First-principles data

## Ga₄AlBN₆ [P3m1]
GGA-PBEsol results
remark: doubtful: the cell is unstable against strain in DFT
shear modulus (Hill average): 68.46 GPa
Young's modulus (Hill average): 184.8 GPa
elastic constant C11: 280.2 GPa
elastic constant C12: 216.9 GPa
elastic constant C13: 96.29 GPa
elastic constant C33: 474.2 GPa